Calculated properties

compound  space group  system  functional  remark  result
surface reaction BCl(ads) → B(ads) + Cl(ads) on Mo(110)  -  -  rev-vdW-DF2  this method missed its lab check  activation barrier from the adsorbed reactant 0.37 eV
rutile TiO2  P42/mnm  Ag on Ti's site, net spin 0 μB at charge -1 and 1 μB at charge -2, in a metastable form at charge -2  r2SCAN  the spin is unsure; a lower electronic state was found; depends on the cell's size; such values missed their lab check  relaxation energy (charge -1, from the geometry of charge -2) 0.77 eV; Huang Rhys factor (charge -1, from the geometry of charge -2) 16; effective phonon energy (charge -1, along the -1/-2 configuration coordinate) 38 meV; relaxation energy (charge -2, from the geometry of charge -1) 0.88 eV; Huang Rhys factor (charge -2, from the geometry of charge -1) 24; effective phonon energy (charge -2, along the -1/-2 configuration coordinate) 29 meV
EtSH adsorbed on Si(111), with one H on each top Si atom  -  adsorbed as the whole molecule, 0.87 per square nanometre  r2SCAN+rVV10  -  deformation energy of the surface 0.01 eV; deformation energy of the adsorbate 0.00 eV; interaction energy of the deformed adsorbate and surface -0.26 eV; nonlocal dispersion term of the adsorption energy -0.19 eV
H scission step SiH₂OC(CF₃)(CHC(CF₃)(O))* → SiHOC(CF₃)(CHC(CF₃)(O))* + H* on the (111) facet of Ir  -  -  harmonic transition-state theory on RPBE//rev-vdW-DF2  no saddle was found on the path  log10 of the backward rate constant in s⁻¹ (300 °C, per site at unit coverages) 6.3
amorphous In-Ga-O with In:Ga = 1:1  -  In atom (neighbours O at 2.06, 2.07, 2.12, 2.14 and 2.34 Å; nearest metal Ga at 3.19 Å; 2.56 Å from the defect) at interstitial H (charge +1; as a hydroxyl; nearest metals Ga at 2.4 Å, In at 2.6 Å, In at 2.6 Å, In at 2.9 Å and In at 3.2 Å)  r2SCAN ΔSCF  not checked against measurements; a learned potential made the glass; without the cell's charged background, about 0.2 eV higher per unit of positive charge  core-level In 3d binding-energy shift (relative to its element's mean in the defect-free film) 0.73 eV
splitting of Al(C₂H₅)Br₂* into AlBr₂* + C₂H₅* on the mixed aluminum/scandium-terminated Al₃Sc(111) surface  -  -  optB88-vdW//rev-vdW-DF2  this method puts whole depositions too far uphill  reaction energy (each species adsorbed separately) 0.41 eV
free-standing defect-free H-phase MoS₂ monolayer with one W adatom, at 6% biaxial tensile strain  -  -  HSE06+rVV10 on r2SCAN+rVV10 geometries  the same calculation in r2SCAN+rVV10 missed its lab check  binding energy (at its deepest site, against the free atom, positive if bound) 5.98 eV; energy relative to the free atom (at the transition state for passing through) -3.46 eV
isolated slab with 6 metal-atom layers built from bulk P42/nmc HfO₂ in the (001) orientation  -  indices for (a, b, c) = (3.6, 3.6, 5.2) Å, 4 H₂O(ads) per 25 Å² on each side  LDA on r2SCAN+rVV10 geometries  not checked against measurements; the film left that phase as it relaxed, and what it became depends on the search  excess energy per surface area (mean of both faces, relative to the crystal and free H2O at 0 K) -2.071 J/m²; energy relative to the bulk monoclinic (P21/c) phase and free H2O at 0 K -433.1 meV per cation